Computed values

We ran r2SCAN+rVV10 on K$_2$ZnTe$_2$ (space group Ibam, no. 72) and found that its modulus of rigidity (G) is 9 GPa and its elastic modulus is 24 GPa.
When Ni3Al7 (space group Im-3m) is calculated with r2SCAN, the modulus of rigidity (G) is 75 GPa and the elastic modulus is 188 GPa.
We ran r2SCAN on strontium disulfide (space group I4/mcm, no. 140) and found that its modulus of rigidity (G) is 31 GPa and its elastic modulus is 78 GPa.
We ran r2SCAN+rVV10 on CoSc$_7$Cl$_{12}$ (space group R$\bar{3}$, no. 148) and found that its modulus of rigidity (G) is 22 GPa and its elastic modulus is 53 GPa.